With r2SCAN+rVV10, we obtain for a cubic Pd (100)/tetragonal Ca4P2O (001) junction a shortest distance across of 2.48 Å and an interface dipole of 2.47 eV.

Calculations on a tetragonal FeF2 (001)/cubic CdTe (100) stack with r2SCAN+rVV10 with HSE06 band edges yield a valence offset (film less substrate) of -0.130 eV and a conduction offset (film less substrate) of 2.29 eV.

Calculations on ZrS2 on WS2 with r2SCAN+rVV10 with HSE06 band edges (remark: this method failed a lab check: barrier for holes) yield a hole barrier from the lower sheet into the upper of 1.15 eV.

With r2SCAN+rVV10, we obtain for Fm-3m PbS(100) on Fm-3m CrN(100) a work of separation of 1.01 J/m², a shortest distance across of 2.70 Å and an interface dipole of -0.609 eV.

With r2SCAN+rVV10, we obtain for a cubic GaN (110)/cubic LiZnP (110) junction a work of separation of 1.10 J/m², a shortest distance across of 1.96 Å and an interface dipole of 0.498 eV.

With r2SCAN meta-GGA, we obtain for an amorphous SiO2/HfO2 gate stack with UO_x dipole layer (remark: a learned potential made the glass) a threshold shift of -0.264 V, an added thickness of 4.17 Å and an energy per cation from its crystalline oxide of 0.264 eV.

Calculations on a cubic Al (111)/rhombohedral Ba3P2O8 (0001) junction with r2SCAN+rVV10 (remark: this method failed a lab check: work of separation) yield a work of separation of 0.323 J/m².

Calculations on a cubic LaBi (100)/tetragonal CaWO4 (001) junction with r2SCAN+rVV10 yield a shortest distance across of 2.41 Å and an interface dipole of 0.182 eV.

With r2SCAN+rVV10, we obtain for a cubic Al (111)/tetragonal Nb5Si3 (101) junction a work of separation of 3.15 J/m², a shortest distance across of 2.59 Å and a contact potential of 0.166 eV.

Calculations on a tetragonal InGaAs2 (001) [zincblende (100)]/tetragonal ZnSiAs2 (101) junction with r2SCAN+rVV10 yield a work of separation of 1.19 J/m², a shortest distance across of 2.40 Å and an interface dipole of -0.144 eV.

With r2SCAN+rVV10, we obtain for a cubic C (100)/orthorhombic Ag3PSe4 (110) junction a work of separation of 0.850 J/m², a shortest distance across of 1.94 Å and an interface dipole of -0.303 eV.

With r2SCAN+rVV10, we obtain for I4/mcm CoSn2(101) on Im-3m Mo(100), fit 2 a work of separation of 3.37 J/m², a shortest distance across of 2.45 Å and a contact potential of 0.443 eV.

Calculations on a NbSe2 contact to 1L BiOCl with r2SCAN+rVV10 yield a unrelaxed work of separation of 0.230 J/m², a spacing of 3.28 Å, a work function of the contact of 5.77 eV and a change of vacuum level on adding the sheet of -0.0468 eV.

Calculations on the BaGe0.5Hf0.5O3/Ba0.5Pb0.5Sn0.5Ti0.5O3 interface grown on Ba0.5Pb0.5Sn0.5Ti0.5O3(001) with a dielectric-dependent hybrid with spin–orbit coupling (remark: this method failed a lab check: barrier for electrons) yield an electron barrier from the first layer into the second of -1.56 eV.

With r2SCAN+rVV10 with HSE06 band edges, we obtain for a cubic K2Te (110)/rhombohedral RbErS2 (10-14) stack (remark: 4f levels left out) a valence offset (film less substrate) of 0.448 eV and a conduction offset (film less substrate) of 0.0672 eV.

Calculations on a hexagonal Mg (0001)/monoclinic Pd5B2 (11-1) junction with r2SCAN+rVV10 yield a work of separation of 2.83 J/m², a shortest distance across of 2.48 Å and a contact potential of -0.954 eV.

With r2SCAN+rVV10, we obtain for a trigonal TiSe2 (0001)/orthorhombic SnS (100) junction a shortest distance across of 3.29 Å and an interface dipole of 0.854 eV.

Calculations on Zr3Ba8Sb4O24 [I4/mmm, No. 139] with r2SCAN meta-GGA yield a volume of 15 Å³/atom.

Calculations on a film of TaC on InGaP2 (001) with r2SCAN meta-GGA yield an interface energy of 0.990 J/m².

Calculations on Cc Cu2GeS3(010) on C2221 BaNb2O6(010) with r2SCAN+rVV10 yield a work of separation of 0.769 J/m², a shortest distance across of 1.84 Å and an interface dipole of 1.49 eV.

With r2SCAN+rVV10, we obtain for a monoclinic SrBi2O4 (100)/tetragonal HfO2 (100) junction a work of separation of 0.948 J/m², a shortest distance across of 2.18 Å and an interface dipole of -1.27 eV.

Calculations on ZrS2 on MoTeSe with r2SCAN+rVV10 with HSE06 band edges (remark: this method failed a lab check: barrier for holes) yield a hole barrier from the lower sheet into the upper of 1.13 eV.

Calculations on a cubic SrTe (100)/tetragonal Cu2ZnSnS4 (100) junction with r2SCAN+rVV10 yield a work of separation of 0.474 J/m², a shortest distance across of 2.53 Å and an interface dipole of -1.44 eV.

Calculations on P-421c Pd4S(001) on I-4 ZnGa2S4(100) with r2SCAN+rVV10 yield a shortest distance across of 2.32 Å and an interface dipole of -1.16 eV.